DFT results

thermal ALD of TiAl on Al-terminated γ-TiAl(110) from TiCl4, then Al(CH3)3, doses: 10 Pa for 2 s then 100 Pa for 10 s, with 5 s purges | a mean-field microkinetic model on r2SCAN+rVV10//rev-vdW-DF2 (worse than guessing on published processes) (remark: this model missed its lab check; saturation is unsure, as dense layers rebuild the surface; the slab's lower magnetic state isn't used; no growth of TiAl, with solid C favoured; that may be false, as this functional puts deposition too far uphill; not yet steady) | net Al loading per cycle at T = 300 °C: 0.10 atoms/nm² | net Ti loading per cycle at T = 300 °C: 0.00 atoms/nm²
O_i in a-InGaZnO4 (quench rate 270 K/ps), at a site where it rests at charge 0 as a peroxide ion, with O bonded to Ga at 2.05 Å, and O bonded to Zn at 1.98 Å, In at 2.28 Å, In at 2.29 Å | HSE06 (remark: a learned potential made the glass; not checked against measurements, and a related check on crystals missed; one site in one model; includes a lasting rearrangement of the glass) | (0/2−) level relative to the valence band maximum: 1.32 eV
CH3CHCH(ads) → CH2CHCH(ads) + H(ads) on CoSi2(110) with mixed Co/Si termination | optB88-vdW//rev-vdW-DF2 (remark: the same calculation in rev-vdW-DF2 missed its lab check) | activation barrier relative to the adsorbed reactant: 1.00 eV
monoclinic HfO2 (P21/c), Si–vacancy defect pair (Si(Hf)–v(Hf)), charge -3, spin 1/2, about C1 symmetry, nucleus: Hf with 7 O at 2.03 to 2.23 Å, 2.11 Å from the atom with the most spin | PBEsol on HSE06 geometries (remark: the isotropic part lacks core polarization) | ¹⁷⁷Hf Fermi contact hyperfine interaction: -23.6 MHz | dipolar ¹⁷⁷Hf hyperfine coupling constant T (A∥ = a_iso + 2T): -0.21 MHz
cubic Cu (Fm-3m), decohesion at a (111) layer of arsenic atoms substituting for copper, As areal density 4.52 nm⁻², i.e. 1 per 4 in-plane primitive cells, uncharged cell, interlayer spacing 2.06 Å at the cut | r²SCAN (remark: this method missed its lab check) | segregation energy per As atom from the bulk to the relaxed fracture surface (negative for an embrittler): -1.27 eV | change in relaxed work of separation ΔW_sep/W_sep,0 relative to the pure crystal: -29.3 %
cubic diamond (C), interstitial N atom (N(i)), charge 0, spin 1/2, about C2v symmetry, nucleus: C with 1 N at 1.27 Å and 2 C at 1.42 Å, with the most spin | PBEsol on HSE06 geometries | ¹³C Fermi contact term a: 55.9 MHz | anisotropic ¹³C HFC A_aniso (A∥ = A_iso + 2A_aniso): 76.9 MHz | site spin magnetisation (Voronoi-cell integration): 0.624 electrons
antipolar orthorhombic (Pbca) ZrO2 with Lu on 12.5% of the cation sites and Ta on 12.5% of the cation sites, stress-free, one quasi-random Zr24Lu4Ta4O64 cell | r2SCAN+rVV10 (remark: not checked against measurements) | smallest of the three pseudocubic lattice parameters: 5.029 Å | middle pseudocubic lattice parameter: 5.085 Å | max(apc, bpc, cpc): 5.251 Å
freestanding Hf0.5Zr0.5O2 membrane with (-101) faces and 8 cation layers, derived from the monoclinic P21/c polymorph, 3 HCl adsorbed on each side of the slab per 35 Å² cell, alternating Hf and Zr cation planes | one-shot HSE06 on r2SCAN+rVV10 orbitals and geometries (remark: this method missed its lab check; sensitive to the arrangement of H; the k-mesh can miss a band edge) | bulk-referenced ionization potential (average of the two surfaces): 9.18 eV
amorphous SiO2 slab bearing 4.1 OH per square nanometer of surface, band of the bend of SiH bonded to two Cl and O (the lower in wavenumber of 2 such; one mode per cell) at the reacting site after the step O-H* + SiHCl3 → O-SiHCl2* + HCl, A_cell = 1.5 nm² | r2SCAN+rVV10 (remark: such values missed their lab check in r2SCAN+rVV10; one small patch, and a learned potential made the glass; the product may have lower forms) | ν̃_harm: 807 cm^-1
polar orthorhombic (Pca21) Hf0.5Zr0.5O2 with Lu on 6.25% of the cation sites and compensating vacancies on 1.56% of the O sites, (111) film at 0% biaxial strain, one quasi-random Hf15Zr15Lu2O63 cell, single domain, axis 1 the long one and 3 along the polarization as counted from fluorite | r²SCAN (remark: not checked against measurements) | elastic constant C44: 85 GPa | elastic constant C55: 79 GPa | elastic constant C66: 115 GPa
Al-substituted wurtzite Ga0.75Sc0.25N (16.7% cation-site substitution), single-domain, fully relaxed Ga28Sc12Al8N48 supercell, one special quasi-random structure | LDA (remark: not checked against measurements) | piezoelectric stress coefficient e33: 1.76 C/m² | piezoelectric stress coefficient e31: -0.59 C/m² | piezoelectric stress coefficient e15: -0.30 C/m² | e31,f: -1.45 C/m²
the gas-phase dissociative ionization e⁻ + SnBr2I → SnBr2⁺ + I + 2 e⁻ | CCSD(T)//ωB97X-D3(BJ) (remark: not checked against measurements) | thermochemical threshold at 0 K: 10.31 eV
Mo(110) slab with a p(2×1) array of O adatoms in threefold-coordinated hollows (½ monolayer), O atom (bonded to C, and to 2 Mo of the surface) of intact adsorbed butanal, surface concentration Γ = 0.89 nm⁻² | r2SCAN ΔSCF on r2SCAN+rVV10 geometries (remark: its lab check passed, but had no case like this) | Fermi-referenced O 1s XPS binding energy calibrated to a single measured peak: 531.11 eV
α-As2Te3, Zr-for-As substitution (Zr(As)), Wyckoff position 4i, 6-fold coordinated by Te at 2.87 Å on average, Δμi = 0 for all elements (elemental references) | HSE06 (remark: a hybrid suits this metal reservoir poorly; not checked against measurements) | formation energy for EF in the middle of the band gap: -2.84 eV | most stable charge state with the Fermi level at midgap: 1 e | formation energy at the VBM for charge state +1: -3.22 eV | formation energy at the VBM for charge state -3: -0.51 eV
bare Si(100), with buckled dimers (p(2×2)), reaction AsH3 → AsH2* + H*, 1.18 nm² cell | rev-vdW-DF2//r2SCAN+rVV10 (remark: r2SCAN+rVV10 missed its lab check on barriers; a lower path may exist) | surface reaction barrier starting from the adsorbed state: 0.25 eV | ETS − E(separated reactants): -0.60 eV
reaction Ru(Me-amd)2(CO)* → Ru(Me-amd)(CO)* + Me-amd* on Ru(0001), Me-amd: N,N'-dimethylacetamidinate | harmonic transition-state theory on rev-vdW-DF2 (remark: this method missed its lab check on barriers) | log10 of the rate constant of the forward reaction in s⁻¹ at 200 °C: 9.5 | log10 of the rate constant of the forward reaction in s⁻¹ at 300 °C: 10.5 | log10 of the rate constant of the forward reaction in s⁻¹ at 400 °C: 11.1 | log10(k_rev/s⁻¹) at 300 °C, per site at unit coverages: 5.0